| Compound | Space group | System | Functional | Result |
|---|---|---|---|---|
| m-hafnium oxide | - | (Ca_Hf–Ta_Hf) defect complex | HSE06 | magnetic moment (q = -1) 0 μB; magnetic moment (q = -2) 1 μB; magnetic moment (q = -3) 2 μB |
| germanium | - | (Al_Ge–Oᵢ) defect complex | HSE06 | magnetic moment (q = -1) 0 μB |
| ordered Hf₀.₅Zr₀.₅O₂ | Pc, monoclinic | (Al_Zr–Y_Zr) defect complex, compositionally ordered alloy | HSE06 | magnetic moment (q = 0) 0 μB; magnetic moment (q = -2) 0 μB |
| 2H-tungsten diselenide | - | (O_Se–Re_W) defect complex | HSE06 | magnetic moment (q = +1) 0 μB; magnetic moment (q = 0) 1 μB; magnetic moment (q = -1) 0 μB |